When a neutral B vacancy in Ba2SrB2O6 (space group C2/m) (33-atom cell) is calculated with DD-RSH-CAM (remark: doubtful), the theoretical width of the largest electronic gap close to EF is 5.464 eV. We ran r2SCAN+D3(BJ)-ATM on the (100) face of tetragonal BaMgBiF (space group P4/nmm) (13.9-Å-thick slab) and found that its ionization potential (IP) is 3.3 eV. When monoclinic CaNi2In2 (space group C2/m) is calculated with HSE06 (remark: doubtful: it includes the strain energy of another functional's geometry), the heat of formation is -0.3 eV per atom. When orthorhombic K2PdTe2 (space group Cmc21) is calculated with r2SCAN+SOC, the heat of formation is -0.9 eV per atom. When Nb3TeCl7 (space group P-3m1) is calculated with PET-OMAD-S+D3(BJ) (machine-learned potential), the volume per atom is 22 Å³ per atom. When the (001) face of orthorhombic BiInSe3 (space group Pnma) (13.5-Å-thick slab) is calculated with PBEsol, the ionization potential (IP) is 5.5 eV. When the Va_F^0 defect (5-fold site) in tetragonal Cs2InF5 (space group P4/mmm) (32-atom cell, μi = μi(pure element)) is calculated with PBEsol, the energy of formation is 4.9 eV. We ran PBEsol+D3 on the Va_Cd^0 defect in tetragonal Mg2CdZnO4 (space group P4/mmm) (32-atom cell, μi = μi(pure element)) (remark: doubtful: it includes the strain energy of another functional's geometry) and found that its energy of formation is 4.1 eV. When the B_i^0 defect in cubic Cu6InO8Cl (space group Fm-3m) (32-atom supercell) is calculated with r²SCAN, the maximum host-atom displacement is 0.224 Å. We ran MS1 on the (110) face of tetragonal TiNi4 (space group I4/m) (7.9-Å-thick slab) and found that its workfunction is 4.3 eV. We ran AM05 on tetragonal YNiSi (space group I41md) and found that its N(E) within ~0.4 eV of EF is 0.726 states/eV per atom. When the (110) face of tetragonal Hf3Zr2C5 (space group I4/mmm) (6.9-Å-thick slab) is calculated with r2SCAN+SOC, the theoretical energy band gap is 0.0 eV.